With DFT-PBEsol, we obtain for TaWMo2P4 in Fmm2, no. 42 a phonon-limited resistivity at 300 K of 19.8 μΩ cm.

With DFT-PBEsol, we obtain for Ta2RuAl3 in R-3m, no. 166 a phonon-limited resistivity at 300 K of 50.0 μΩ cm.

With DFT-PBEsol, we obtain for Y4RuNi3 in P4/mmm, no. 123 a phonon-limited resistivity at 300 K of 11.3 μΩ cm.

Calculations on SrCo2Ge2 in I4/mmm with DFT-PBEsol yield a phonon-limited resistivity at 300 K of 17.1 μΩ cm.